When silicon diselenide in P63/mmc is calculated with HISS (remark: doubtful: it includes the strain energy of another functional's geometry), the energy relative to the C2221 phase is 589.3 meV/atom.